{"compound": "YCu2As2O4Te2", "space_group": "C2/m", "method": "DFT-r2SCAN", "electronic density of states N(EF) with SO coupling [per eV per atom]": 0.18}
{"compound": "Sr2PtSn3", "space_group": "Cm", "method": "DFT-r2SCAN", "electronic density of states N(EF) with SO coupling [per eV per atom]": 0.30}
{"compound": "AgSn2SeS3", "space_group": "R-3m", "method": "r²SCAN+rVV10", "electronic density of states N(EF) with SO coupling [per eV per atom]": 0.43}
{"compound": "HfNbAl2", "space_group": "P4/mmm", "method": "DFT-r2SCAN", "electronic density of states N(EF) with SO coupling [per eV per atom]": 0.49, "cohesive energy per atom with spin-orbit coupling (SOC) [eV atom⁻¹]": 5.27}